First-principles data

The 12 Zn atoms in a-InGaZnO (In:Ga:Zn = 1:4:1) (no defects, quench #4) was studied in r2SCAN (remark: not checked against measurements; a learned potential made the glass), where its standard deviation over atoms of the initial-state Zn 1s shift equals 0.27 eV, its lowest initial-state Zn 1s binding-energy shift (relative to their mean) equals -0.33 eV and its highest initial-state Zn 1s binding-energy shift (relative to their mean) equals 0.61 eV.